DFT results

DFT (r2SCAN) gives a Pd substitutional on Hf in m-HfO2 (total magnetic moment 1 μB for q = -3 and 0 μB for q = -4) (remark: it has rearranged away from the named sites; a lower electronic state was found; one vibration describes it poorly; the host also self-traps holes; such barriers missed their lab check, and real ones can be far lower) a classical hole-capture energy barrier from the crossing of the configuration-coordinate curves, initial charge -4 of 2.50 eV and a Marcus hole-capture barrier, q = -4 of 0.68 eV.